Calculations on trigonal Al2 Li1 Mg1 Pt2(20-21) (P-3m1, #164) with r2SCAN meta-GGA yield an electron work function of 3.50 eV. Calculations on orthorhombic Ge5 Ti6(101) (Ibam, #72) with DFT (PBEsol) yield an electron work function of 4.09 eV. With r2SCAN meta-GGA, we obtain for monoclinic N2 Zr5(100) (C2/c, #15) an electron work function of 2.99 eV. Calculations on the (110) surface of PdCd4 (Im-3m) (another cut) with r2SCAN meta-GGA yield an electron work function of 3.86 eV. Calculations on hexagonal Ga1 N2 Zr4(0001) (P6_3/mmc, #194) with r2SCAN meta-GGA yield an electron work function of 4.51 eV. With r2SCAN meta-GGA, we obtain for orthorhombic Ga1 N1 Sr2(150) (Cmcm, #63) an electron work function of 2.53 eV. With r2SCAN meta-GGA, we obtain for the (110) surface of Rh2TaGa (Fm-3m) an electron work function of 4.64 eV. With r2SCAN meta-GGA, we obtain for orthorhombic Gd1 Zn3(010) (Pnma, #62) an electron work function of 3.24 eV.